{"compound": "WMg2CaN4", "space_group": "Pmn21, no. 31", "method": "r2SCAN", "mean electron effective mass [electron masses]": 1.30}
{"compound": "LiCaGaN2", "space_group": "P21/c", "method": "r2SCAN", "mean electron effective mass [electron masses]": 0.30}
{"compound": "ZrCuNaSe3", "space_group": "Pnma, no. 62", "method": "r2SCAN", "mean electron effective mass [electron masses]": 0.94}
{"compound": "La2O2Se", "space_group": "P-3m1, no. 164", "method": "r2SCAN", "mean electron effective mass [electron masses]": 1.00}
{"compound": "TiCaO3", "space_group": "R-3c, no. 167", "method": "r2SCAN", "mean electron effective mass [electron masses]": 0.86}
{"compound": "Cs8Sb2Te", "space_group": "Immm, no. 71", "method": "r2SCAN+rVV10", "mean electron effective mass [electron masses]": 0.34}
{"compound": "AgTlKF6", "space_group": "C2, no. 5", "method": "r2SCAN", "mean electron effective mass [electron masses]": 31.00}
{"compound": "ordered Rb0.5Na0.5Br", "space_group": "R-3m, no. 166", "method": "r2SCAN+rVV10", "mean electron effective mass [electron masses]": 0.36}
{"compound": "C6H12ClNO3", "space_group": "P21, no. 4", "method": "r2SCAN+rVV10", "mean electron effective mass [electron masses]": 4.00}
{"compound": "ScCuNa2F7", "space_group": "Pnma, no. 62", "method": "r2SCAN", "mean electron effective mass [electron masses]": 34.00}
{"compound": "Na5SiAs3", "space_group": "P21/c, no. 14", "method": "r2SCAN", "mean electron effective mass [electron masses]": 0.77}
{"compound": "La2PdPtO6", "space_group": "C2/m", "method": "r2SCAN", "mean electron effective mass [electron masses]": 1.20}
{"compound": "GaAgGeSe4", "space_group": "I-4, no. 82", "method": "r2SCAN+rVV10", "mean electron effective mass [electron masses]": 0.20}
{"compound": "RuAgNaF6", "space_group": "P-31c, no. 163", "method": "r2SCAN", "mean electron effective mass [electron masses]": 13.00}
{"compound": "ZnBiO2F", "space_group": "P21/m, no. 11", "method": "r2SCAN+rVV10", "mean electron effective mass [electron masses]": 0.78}
{"compound": "TaBaSbS6", "space_group": "P312, no. 149", "method": "r2SCAN+rVV10", "mean electron effective mass [electron masses]": 0.37}
{"compound": "CrSc6O12", "space_group": "R-3, no. 148", "method": "r2SCAN", "mean electron effective mass [electron masses]": 5.70}
{"compound": "ordered BeGe0.5Si0.5As2", "space_group": "I-4, no. 82", "method": "r2SCAN", "mean electron effective mass [electron masses]": 0.34}
{"compound": "Pu2CrK3S6", "space_group": "C2/m, no. 12", "method": "r2SCAN", "mean electron effective mass [electron masses]": 3.00}
{"compound": "W2CuTbO8", "space_group": "P-1, no. 2", "method": "r2SCAN", "mean electron effective mass [electron masses]": 3.90}
{"compound": "C12H8FeN10", "space_group": "C2/m", "method": "r2SCAN+rVV10", "mean electron effective mass [electron masses]": 5.90}
{"compound": "Ho2Te4O11", "space_group": "C2/c, no. 15", "method": "r2SCAN", "mean electron effective mass [electron masses]": 2.30}
{"compound": "Y4PdO7", "space_group": "P-1", "method": "r2SCAN", "mean electron effective mass [electron masses]": 1.40}
{"compound": "Cr2Ge2O7", "space_group": "C2/m, no. 12", "method": "r2SCAN+U", "mean electron effective mass [electron masses]": 2.00}